Computed values

Ru4MoHf5(101) surface (space group P4/mmm, no. 123), 9.5 Å film by HSE06 -> density of states within about 0.2 eV of the Fermi energy 0.372 states/eV per atom
Sn2PtLa2(010) surface (space group C2/m, no. 12), 9.3 Å film by HSE06 -> density of states within about 0.2 eV of the Fermi energy 0.703 states/eV per atom
LaScZn2 (space group P4/mmm), (110) surface, 4.9 Å film by AM05 -> density of states within about 0.2 eV of the Fermi energy 1.318 states/eV per atom
ZnIr4Fe, thin film exposing the (110) face, about 8 Å thick, with Co for the outermost Fe by LDA -> density of states within about 0.2 eV of the Fermi energy 1.238 states/eV per atom, spin polarization near EF -1.76 %, max. atomic spin moment ms 2.158 μ_B
Pt3Ag2 (space group I4/mmm) by r2SCAN -> density of states within about 0.2 eV of the Fermi energy 1.052 states/eV per atom
SnNi2Zr(11-20) surface (space group P63/mmc, no. 194), 10.6 Å film by HISS -> density of states within about 0.2 eV of the Fermi energy 0.401 states/eV per atom
Al3CuNb2(10-10) surface (space group P63/mmc, no. 194), 13.3 Å film by LDA -> density of states within about 0.2 eV of the Fermi energy 0.530 states/eV per atom
Cu2NiSi(100) surface (space group I-4m2, no. 119), 5.4 Å film by r²SCAN+rVV10 (remark: doubtful) -> density of states within about 0.2 eV of the Fermi energy 0.502 states/eV per atom
BiAu4Pd4 (space group I4/mmm, no. 139) by vdW-DF-C09 -> density of states within about 0.2 eV of the Fermi energy 0.374 states/eV per atom
SnNiSc(110) surface (space group F-43m, no. 216), 6.5 Å film by LDA -> density of states within about 0.2 eV of the Fermi energy 0.998 states/eV per atom
AuAg4Al (space group Cmmm) by r²SCAN+SOC -> density of states within about 0.2 eV of the Fermi energy 0.265 states/eV per atom
rock-salt NpAs(001) surface, 11.4 Å film by optPBE-vdW -> density of states within about 0.2 eV of the Fermi energy 2.644 states/eV per atom, spin polarization near EF 91.99 %, max. atomic spin moment ms 3.782 μ_B